Calculated properties

When the reaction Al* + 3 F* + Hdmae(g) → Al vacancy + AlF2(dmae)(g) + HF(g) (dmae = 2-dimethylaminoethoxide) at a top Al atom (originally bonded to 3 O and 3 F) on fluorine-passivated α-Al2O3(0001) with 15.3 fluorine atoms per nm² (1.37 nm² cell) is calculated with r2SCAN+rVV10 (remark: this method missed its lab check on which materials etch), the energy of the overall reaction per atom removed is 3.95 eV.

We ran ωB97M-V/SMD//B3LYP-D4 with 12 explicit outer waters on [Ru(NH3)5(OH)]2+ in water (octahedral, doublet) and found that its net IAO charge on the outer-sphere waters is 0.12 e.